First-principles data

* Si, substitutional iron dopant, total spin moment of 3 μB in the +1 charge state and 4 μB in the 0 charge state: HISS (remark: a lower electronic state was found; the spin is unsure; this method missed its lab check) trap level Et − Ev (+1/0) 0.16 eV, trap depth Ec − Et (+1/0) 1.26 eV; vs expt.: Si (Fd-3m): defect level above the valence band 0.4 eV (for Fe, donor), defect level below the conduction band 0.72 eV (for Fe, 300 K, donor)
* reaction between adsorbed Ir(CH3CH(CH2)CH3)(CO)3 and adsorbed atomic hydrogen giving adsorbed Ir(CO)3 and CH3CH(CH3)CH3 on the (110) surface of IrAl terminated by aluminum and iridium: RPBE//rev-vdW-DF2 barrier height from the separately adsorbed reactants 0.97 eV